Calculated properties

pristine Cu(111), surface Cu atom (bonded to 9 Cu, and to Br of the adsorbate; level with the adsorbate-free surface's top heavy atom; one of 3 alike) beside reacted HBr (split into Br (on Cu) and H (on Cu)), coverage 1.14 × 10¹⁴ cm⁻² by r2SCAN ΔSCF on r2SCAN+rVV10 geometries (remark: other products may be lower) => core-level Cu 2p3/2 binding energy (from the Fermi level, calibrated to one measured line) 932.61 eV, core-level Cu 2p3/2 binding-energy shift (relative to the substrate's own line) -0.19 eV, initial-state part of the Cu 2p3/2 shift (relative to the substrate's own line) -0.31 eV, final-state (screening) part of the Cu 2p3/2 shift (relative to the substrate's own line) 0.12 eV